{"formula": "ordered Sc0.75Ga0.25N", "sg": "No. 215", "xc": "hybrid DFT (HSE06)", "calculated density [g/cm^3]": 3.950, "average nearest-neighbor distance ⟨dNN⟩ [Å]": 2.039, "average distance from Sc to its 4 nearest neighbors [Å]": 2.095, "average distance from Ga to its 4 nearest neighbors [Å]": 2.006}
{"formula": "MnY6As2", "sg": "No. 189", "xc": "DFT (LDA)", "magnetic moment [Bohr magnetons per atom]": 0.03}